Calculated properties

Within r2SCAN, Se_S in tetragonal OSZr (1 out of 8) is found to have a substitution energy of 0.62 eV. Sn2GeSiO8 (space group C2) was studied in PBE (remark: doubtful: the cell and its end members may not have kept one structure), where its energy of mixing from Ge3SiO8 and Sn3SiO8 in the C2 structure equals -4.963 meV/atom. Within PBE, the CdPbTe2 (10-10) surface (space group No. 166) (6.5 Å thick film) is found to have an electron affinity of 4.10 eV. Within PBEsol, neutral V_Cu in Cu2Nb (space group No. 227) (24-atom simulation cell) is found to have a density of states within about 0.4 eV of the Fermi level of 1.263 states/eV per atom.